Calculated properties

rhombohedral In4 Pt3 (R3̄m) | the RPA on formation and cohesion (on r2SCAN's orbitals) (remark: from fcc In) | E_f (RPA): -0.495 eV atom⁻¹
hexagonal Al1 B6 Hf2 (P6/mmm) | r2SCAN | ρ: 8.77 g/cm³ | signed distance to the hull of all other phases (positive above): 62 meV per atom | E_coh: 6.61 eV atom⁻¹ | electronic density of states at the Fermi level N(EF): 0.13 per eV per atom
orthorhombic Co1 In1 Mn2 (Imm2) | r2SCAN | atomic volume: 15.1 Å³/atom
Cu3Mo2O9 (P-1) | r2SCAN | modulus of elasticity in shear: 25.3 GPa | elastic modulus: 65 GPa
tetragonal Co1 Ni1 Si4 (P4/mmm) | the RPA on formation and cohesion (on r2SCAN's orbitals) | E_coh (RPA): 4.72 eV atom⁻¹
tetragonal Mg1 Mn1 Te2 (P4̄m2) | r2SCAN | formation enthalpy: -0.82 eV atom⁻¹
Ti3S (I-4) | the RPA on formation and cohesion (on r2SCAN's orbitals) | E_coh (RPA): 4.97 eV atom⁻¹
trigonal Ga2 S1 Se1 (P3̄m1) | HSE06, with r2SCAN's spin-orbit correction | calculated bandgap of the PV cell absorber: 2.12 eV
Ag2F3 (R-3c), (11-23) surface | r2SCAN (remark: perhaps lowered by a distortion) | γ_surf: 0.16 J m-2
Mg2Si5N8 (Pmn21) | r2SCAN | modulus of elasticity in shear: 105 GPa | elastic modulus: 267 GPa
orthorhombic Al5 Mn6 Ti1 (Immm) | r2SCAN | ρ: 4.98 g/cm³ | signed distance to the hull of all other phases (positive above): 17 meV per atom | E_coh: 3.81 eV atom⁻¹ | electronic density of states at the Fermi level N(EF): 0.47 per eV per atom
Sr5Bi2Te2S6 (P-3m1) | a photovoltaic cell's simulation (drift-diffusion, with HSE06's gap and AMSET on r2SCAN's bands) | solar cell efficiency: 2.24 % | FF (solar illumination): 46 % | short-circuit current per unit incident power under solar illumination: 330 mA/W | open-circuit voltage under solar illumination: 0.15 V
Lu2MnTiO6 (P21/c) | HSE06 | atomic volume: 11.4 Å³/atom
cubic Pb3 Sn1 Te4 (Pm3̄m) | r2SCAN+rVV10 | formation enthalpy: -0.43 eV atom⁻¹
orthorhombic Ba1 Cd1 S2 (Pnma) | G0W0 with the Wannier-Mott model (from r2SCAN) (remark: with the binding by the Wannier-Mott model) | calculated Eg^opt (G0W0+BSE): 2.94 eV | lowest zero-momentum exciton energy EX (G0W0/BSE): 2.94 eV
cubic Al1 As4 In3 (P4̄3m) | r2SCAN+rVV10 | modulus of elasticity in shear: 19 GPa | elastic modulus: 45 GPa
orthorhombic Al4 C1 O4 (Cmc2₁) | HSE06 | calculated bandgap: 5.19 eV
MgAl2GeN4 (I-42m) | HSE06 | formation enthalpy: -1.03 eV atom⁻¹
orthorhombic Ge1 Ni5 (Cmme), (111)-oriented surface | r2SCAN | γ_surf: 2.15 J m-2
monoclinic Ag1 As1 O2 (P2₁) | AFQMC on the volume (against r2SCAN) | volume correction ΔV/V from AFQMC: 0.3 %
juangodoyite Na2Cu(CO3)2 (P21/c) | r2SCAN (remark: the magnetic order is undecided) | maximum local moment m_max: 0.66 Bohr magnetons | μ_0M_s: 0.09 T | energy change from FM to the most stable non-FM ordering: 0.0 meV per magnetic atom
tetragonal In2 Si1 Te1 (I4̄2d) | r2SCAN+rVV10 | K0: 48 GPa
hexagonal Cu2 Sn1 Zr1 (P6₃/mmc) | r2SCAN | net spin moment: 0.00 μB/atom
rhombohedral In1 Mn2 Pd4 Sb1 (R3̄m) | r2SCAN | net spin moment: 1.11 μB/atom